Simulation summary

Calculations on tetragonal lead titanate [P4mm, No. 99] (+1% equibiaxial strain in (001), other strain components zero) with SCAN yield a mean in-plane stress, positive in tension of 3.237 GPa.
With DFT-PBE, we obtain for rock-salt hafnium nitride (+1.2% (001) biaxial strain) a density of states within about 0.2 eV of the Fermi level of 0.304 states/eV per atom and a mean Fermi velocity of 10.78 10⁵ m/s.
With PET-OMAD-S (machine-learned potential), we obtain for a 2D sheet of germanium selenide (uniaxial ε = +1.2% along the shortest lattice translation) an energy relative to the unstrained cell of 0.470 meV/atom and a uniaxial stress, positive in tension of 0.321 N/m.
With DFT (LDA), we obtain for ordered Zn0.2Hg0.8S [I-4m2, No. 119] a volume of 23.6 Å³/atom.
Calculations on Ge4Si5C5 [Cm, No. 8] with TPSS yield a density of states within about 0.4 eV of the Fermi level of 0.106 states/eV per atom.
With DFT (LDA), we obtain for a sheet of GeBi2Te4 an electron affinity of 4.45 eV.
Calculations on ordered Ge0.25Si0.75O2 [P3m1, No. 156] with DFT (LDA) yield a computed band gap of 4.76 eV.
Calculations on ZnZrO2Se [P4/mmm, No. 123] with DFT (LDA) yield a computed band gap of 0.00 eV.
Calculations on ZrGe3O8 [P2/m] with DFT-PBE yield a formation energy of -1.98 eV/atom.
Calculations on ordered MgS0.5Se0.5 [P-4m2, No. 115] (+1.6% uniaxial deformation along [001]) with SevenNet-l3i5 (machine-learned potential) yield an energy relative to the unstrained cell of 0.587 meV/atom and a uniaxial stress, positive in tension of 0.486 GPa.
With DFT-PBE, we obtain for LiFe2ZnAs2 [P4mm, No. 99] (uniaxial [001] strain of +2%, laterally clamped) a mean distance to the nearest neighbour of 2.442 Å, a shortest distance from Fe to its first shell of neighbours of 2.352 Å and a longest distance from Fe to its first shell of neighbours of 2.744 Å.
With DFT-PBEsol, we obtain for HfNbNO3 [P21] (remark: doubtful) an electron effective mass of 2.05 m_e.
Calculations on HfWO4 [P21/c] (-1% uniaxial strain along [010]) with DFT-PBE yield a density of states within about 0.4 eV of the Fermi level of 0.599 states/eV per atom, an energy relative to the unstrained cell of 0.437 meV/atom and a uniaxial stress, positive in tension of -1.087 GPa.
Calculations on Sn2Si4C3Ge3 [P3m1, No. 156] with rev-vdW-DF2 yield a density of states within about 0.4 eV of the Fermi level of 0.175 states/eV per atom.
Calculations on FeCoPt [P3m1, No. 156] (lattice fixed to that of FeCoNi) with DFT-PBEsol yield a magnetic moment of 0.94 μB/atom.
Calculations on SrPbTi2O6 [Pmm2, No. 25] with DFT-HSE06 yield a computed band gap of 3.84 eV. Measurements on Pb0.5Sr0.5TiO3 (alloy) find an optical gap of 3.55 eV (film).
Calculations on Nb3WO8 [Cmmm, No. 65] with DFT-r2SCAN yield a formation energy of -2.60 eV/atom.
With SevenNet-l3i5 (machine-learned potential), we obtain for α-sodium iridate (+2.25% uniaxial deformation along [100]) an energy relative to the unstrained cell of 2.388 meV/atom and a uniaxial stress, positive in tension of 2.950 GPa.
Calculations on ZrHf2NbN4 [Cmmm, No. 65] (-1.2% uniaxial deformation along [010]) with DFT-PBEsol yield a density of states within about 0.2 eV of the Fermi level of 0.359 states/eV per atom, an energy relative to the unstrained cell of 3.343 meV/atom and a uniaxial stress, positive in tension of -7.826 GPa.
Calculations on Mg3PH3 [Pm-3m, No. 221] with DFT-PBEsol yield a volume of 15.7 Å³/atom.
Calculations on Mo6NiRh [Pm-3, No. 200] with DFT (LDA) yield a density of states within about 0.2 eV of the Fermi level of 1.250 states/eV per atom.
With r2SCAN+rVV10, we obtain for antiperovskite Ca3SnO (sheared by +4.5% between the [001] and [110] axes) an energy relative to the unstrained cell of 7.821 meV/atom and a shear stress of 2.518 GPa.
Calculations on ordered W0.875Mo0.125 [P-4m2, No. 115] (+2% uniaxial deformation along [110]) with PET-MAD-S 1.6 (machine-learned potential) yield an energy relative to the unstrained cell of 5.361 meV/atom and a uniaxial stress, positive in tension of 5.279 GPa.
With MACE-MPA-0 (machine-learned potential), we obtain for Sn2N [I41/amd, No. 141] (remark: doubtful: it relaxed to a cell whose proportions differ from the given one's by over 8%) a formation energy of 0.43 eV/atom.